With r2SCAN+rVV10, we obtain for the reaction Si-O + HBr → Si-Br + H-O of one molecule with one Si-O bond in organosilicate glass (SiCOH) with two methyl groups to three Si (modelled as Si27C18O45H54) (at one 1.63 Å bond picked for a low transition state, with the attacked Si bonded to 3 O and 1 C, and the leaving O to 2 Si at an angle of 140° to the bond, at the transition state) (remark: the glass is a bond-switching model) a distance from the attacked Si to the leaving O of 2.05 Å, a distance from the attacked Si to the molecule's Br of 2.42 Å, a distance from the molecule's Br to the transferred H of 2.29 Å and a distance from the leaving O to the transferred H of 0.98 Å.

With r2SCAN+rVV10, we obtain for the reaction Si-O + NH3 → Si-NH2 + H-O of one molecule with one Si-O bond in amorphous-phase Si4O5N2 (product state for one representative 1.61 Å bond, attacked Si coordinated to 3 O and 1 N, leaving O coordinated to 2 Si at 131° to that bond) (remark: a learned potential made the glass; the attacked bond doesn't fully break) a distance from the attacked Si to the leaving O of 1.94 Å, a distance from the attacked Si to the molecule's N of 1.69 Å, a distance from the molecule's N to the transferred H of 2.52 Å and a distance from the leaving O to the transferred H of 0.97 Å.

With r2SCAN+rVV10, we obtain for the reaction Si-O + HF → Si-F + H-O of one molecule with one Si-O bond in densified a-SiO2 (final state, one representative site with initial d(Si–O) = 1.62 Å and ∠Si–O–Si = 139°, attacked Si neighbors 4 O, leaving O neighbors 2 Si) (remark: the glass is a bond-switching model; the attacked bond doesn't fully break) a distance from the attacked Si to the leaving O of 1.89 Å, a distance from the attacked Si to the molecule's F of 1.72 Å, a distance from the molecule's F to the transferred H of 2.33 Å and a distance from the leaving O to the transferred H of 1.00 Å.

Calculations on the reaction Si-O + NH3 → Si-NH2 + H-O of one molecule with one Si-O bond in non-crystalline SiO2 with 1 mol of OH per 6 mol of Si (simulation cell Si36O75H6) (pre-reaction complex at one 1.64 Å bond chosen for a low-energy transition state, attacked Si bonded to 4 O, leaving O bonded to 2 Si, Si–O–Si angle 120°) with r2SCAN+rVV10 (remark: the glass is a bond-switching model) yield a distance from the attacked Si to the leaving O of 1.72 Å, a distance from the attacked Si to the molecule's N of 1.93 Å, a distance from the molecule's N to the transferred H of 1.02 Å and a distance from the leaving O to the transferred H of 2.45 Å.

Calculations on the reaction Si-O + H2 → Si-H + H-O of one molecule with one Si-O bond in organosilicate glass (SiCOH) with CH3/Si = 1/3 (Si30C10O55H30 model) (final state, one representative site with initial d(Si–O) = 1.61 Å and ∠Si–O–Si = 132°, attacked Si neighbors 4 O, leaving O neighbors 2 Si) with r2SCAN+rVV10 (remark: the glass is a bond-switching model) yield a distance from the attacked Si to the leaving O of 3.43 Å, a distance from the attacked Si to the molecule's attacking H of 1.44 Å, a distance from the molecule's attacking H to the transferred H of 1.99 Å and a distance from the leaving O to the transferred H of 0.97 Å.